Computed values

r2SCAN gives tetragonal In2Ni9V (P4/mmm, No. 123) an elastic tensor component C11 of 264 GPa, an elastic tensor component C12 of 160 GPa, an elastic tensor component C13 of 156 GPa, an elastic tensor component C33 of 263 GPa, an elastic tensor component C44 of 116 GPa and an elastic tensor component C66 of 123 GPa.

r2SCAN gives orthorhombic AlCoGe (Pnma, No. 62) a shear modulus of 76.6 GPa, an E-modulus of 194 GPa, a transverse contraction ratio of 0.26, a crystal density of 6.18 g/cm³, a K of 134 GPa and a universal anisotropy of 0.27.

r2SCAN predicts that monoclinic Ga2Ag3Ca2 (C2/m, No. 12) has an elastic tensor component C11 of 80.3 GPa, an elastic tensor component C12 of 50.4 GPa, an elastic tensor component C13 of 24.6 GPa, an elastic tensor component C22 of 82.4 GPa, an elastic tensor component C23 of 52.6 GPa and an elastic tensor component C33 of 114 GPa.

r2SCAN+rVV10 predicts that orthorhombic indium diiodide (Pnna, No. 52) has an avg. Bader charge (In) of 0.91 e and an avg. Bader charge (I) of -0.46 e.